First-principles data

low-density amorphous InGaZnO4 (5.24 g/cm³), Ga atom (with a share of the trapped electrons; neighbours O at 1.86, 1.89 and 1.97 Å; nearest metal Zn at 2.49 Å; 1.37 Å from the defect) at an O vacancy (charge 0; the missing O was bonded to 1 In, 1 Ga and 1 Zn; nearest metals Ga at 1.4 Å, Zn at 1.8 Å, In at 2.2 Å, Zn at 3.0 Å and In at 3.5 Å)
functional: r2SCAN
remark: such values missed their lab check; a learned potential made the glass
⁷¹Ga NMR quadrupolar coupling parameter C_Q: -20.0 MHz
quadrupolar asymmetry parameter η_Q: 0.63